Computed values

With DFT-PBEsol, we obtain for Sn2SSeTe2 (C2, monoclinic) (ordered, space group C2, 50% unlike pairs) an electron effective mass m* of 0.10 mₑ. Calculations on Cd4SnSe5 (R-3m, rhombohedral) with WC (remark: doubtful) yield a near-Fermi-level density of states (DOS, window half-width ≈ 0.2 eV) of 0.115 states/eV per atom. Calculations on Hf6NiGa2 (P-62m, hexagonal) with DFT-HSE06 yield a theoretical band gap Eg of 0.00 eV. Calculations on TaWZrS6 (Cm, monoclinic) with rev-vdW-DF2 yield an E_f of -1.18 eV per atom. With DFT-r2SCAN, we obtain for Ga2SSeTe (Cm, monoclinic) an E_f of -0.60 eV per atom. With MS0, we obtain for Ni5Au (P4/mmm, tetragonal) an E_f of 0.07 eV per atom. With DFT-PBEsol, we obtain for MgHf4InC2 (P-6m2) an E_f of -0.65 eV per atom. With LAK, we obtain for TiPtNiMg (F-43m, cubic) a theoretical band gap Eg of 0.00 eV. Calculations on Ga5P3Se3 (Pmm2, orthorhombic) with PET-MAD-S 1.6 (machine-learned potential) yield a lowest optical phonon frequency at Γ (imaginary shown as negative) of 51.44 cm^-1. Calculations on CaAg2SnTe4 (I-42m, tetragonal) with DFT-HSE06 yield an electron effective mass m* of 0.20 mₑ. With DFT-PBEsol, we obtain for AgCuAl2Se4 (Pmm2, orthorhombic) (remark: doubtful: it relaxed to a cell whose proportions differ from the given one's by over 8%) a volume of 22.6 A^3/atom. Calculations on TiMo2Co (Imm2) (spins up-up-down-down) with DFT-r2SCAN yield a near-Fermi-level density of states (DOS, window half-width ≈ 0.4 eV) of 0.731 states/eV per atom and a largest atomic spin magnetic moment of 1.564 Bohr magnetons. With r²SCAN0, we obtain for CaWSe4 (P2/c, monoclinic) a theoretical band gap Eg of 1.44 eV. With PBE+U, we obtain for Gd3Pd20P6 (Fm-3m, cubic) an a of 12.30 angstrom. With DFT-r2SCAN, we obtain for Ti2GeAs3 (P-4m2, tetragonal) (at the lattice parameters of Hf2GeAs3) a near-Fermi-level density of states (DOS, window half-width ≈ 0.2 eV) of 0.412 states/eV per atom. Calculations on Cs5AuO2Se (P4/mmm, tetragonal) with MVS yield a theoretical band gap Eg of 1.60 eV.